α-cristobalite SiO$_2$(101) with a single-silanol density of 4.9 nm⁻², reaction B-O-H* + Sn(NMe2)4 → B-O-Sn(NMe2)3* + HNMe2 (next cycle's ligand exchange; following O-H* + BCl3 → O-BCl2* + HCl and then O-BCl2* + H2O → O-BCl(OH)* + HCl and then O-BCl(OH)* + H2O → O-B(OH)2* + HCl; the grafted B is bonded to one O of the surface), 1.63 nm² surface cell
functional: rev-vdW-DF2//r²SCAN+rVV10
remark: r2SCAN+rVV10 missed its lab check on barriers; a lower path may exist
E$_a$ (from the adsorbed state): 0.32 eV
ΔE‡ relative to separated reactants: -1.14 eV
reverse barrier height measured from the adsorbed product state: 1.01 eV
overall barrier E$_b$ (biggest climb from any state to a downstream state, up to and including desorption): 1.44 eV